Calculated properties

[r2SCAN+rVV10] Pca2₁ HfO₂ with La on 6.25% and P on 6.25% of the cation sites, fully relaxed, one Hf₂₈La₂P₂O₆₄ special quasirandom structure (SQS), single-domain, x_1 along the long axis and x_3 along P, with P referenced to fluorite (remark: not checked against measurements; the polar phase is strongly distorted): elastic constant C11 = 265 GPa, elastic constant C22 = 322 GPa, elastic constant C33 = 340 GPa, elastic constant C23 = 123 GPa, elastic constant C13 = 115 GPa, elastic constant C12 = 120 GPa
[DFT (LDA)] Pca2₁ HfO₂ with Sc on 3.12% and V on 3.12% of the cation sites, fully relaxed, one Hf₃₀ScVO₆₄ special quasirandom structure (SQS), single-domain, x_1 along the long axis and x_3 along P, with P referenced to fluorite (remark: not checked against measurements): elastic constant C11 = 333 GPa, elastic constant C22 = 376 GPa, elastic constant C33 = 368 GPa, elastic constant C23 = 108 GPa, elastic constant C13 = 83 GPa, elastic constant C12 = 113 GPa